Simulation summary

Formula; Space group; Method; Calculated smallest direct gap [eV]; Hole mass (harmonic mean over directions) [m_e]
In2Ga2AlSb5; I-4m2; DFT-HSE06; 0.721; 0.096